Calculated properties

Task: estimate the r2SCAN+rVV10 result for a freestanding ZrO2 membrane with (011) faces and 8 cation layers, derived from the polar oIII polymorph (Pca2_1) (polar axis [001], F-substituted surfaces, 3 O per 38 Å² on each face exchanged for 2 F apiece) (remark: not checked against measurements).
Answer: mean cation Bader charge in cation layer 1 (counted from the polarization's positive face) 2.76 e, mean cation Bader charge in cation layer 2 (counted from the polarization's positive face) 2.71 e, mean cation Bader charge in cation layer 3 (counted from the polarization's positive face) 2.68 e, mean cation Bader charge in cation layer 4 (counted from the polarization's positive face) 2.68 e, mean cation Bader charge in cation layer 5 (counted from the polarization's positive face) 2.69 e and mean cation Bader charge in cation layer 6 (counted from the polarization's positive face) 2.68 e

Task: estimate the DD-r2SCAN result for Au in an interstitial position in diamond cubic Si (space group Fd-3m) (spin-polarized, total moment 0 μB at charge state +1 and 1 μB at charge state 0) (remark: one charge is never the lowest (negative U); other motions may carry the capture; one vibration describes it poorly; from an extrapolated curve; such barriers missed their lab check, and real ones can be far lower).
Answer: Marcus capture barrier (hole capture at charge 0) 0.90 eV